Computed values

crystal	space group	case	functional	density of states within about 0.4 eV of the Fermi energy [states/eV per atom]
orthorhombic intermetallic Mg₃ZrPt₂	Pmc2₁	neutral magnesium-on-platinum antisite (MgPt) (next to 5 Mg and 4 Zr), 24-site supercell	DFT (PBEsol)	0.527
orthorhombic ordered W₀.₅Mo₀.₅Rh	Pmm2	-	AM05	0.781